At the DFT-LDA level, Ba4BiSb [I4mm] (-2.4% biaxial strain in the (001) plane, other dimensions held) shows a density of states within about 0.2 eV of the Fermi level of 0.602 states/eV per atom, an energy relative to the unstrained cell of 9.461 meV/atom and a mean in-plane stress, positive in tension of -1.724 GPa.